DFT results

formula & symmetry & theory & formation energy [eV per atom] \\
\hline
MgVO3 & C2/m & DFT (r2SCAN) & -2.76 \\
tantalum rhodium boride (TaRhB) & Cmcm, no. 63 & DFT (r2SCAN) & -0.67 \\
ytterbium copper phosphide (YbCuP) & P63/mmc, no. 194 & DFT (r2SCAN) & -1.05 \\
Mn-Zn compound Mn2Zn & I4/mmm, no. 139 & DFT (r2SCAN) & -0.09 \\